aqueous [MnO4]²⁻ ion, tetrahedral, doublet by ωB97M-V/SMD//B3LYP-D4 with no outer waters => Wiberg bond order from Mn to oxo 1.25